Computed values

With r²SCAN, we obtain for F5 K1 Li1 Rh1 [C2/c] a shortest Li–F distance of 1.85 angstrom, a shortest Rh–F distance of 1.98 angstrom and a shortest K–F distance of 2.58 angstrom.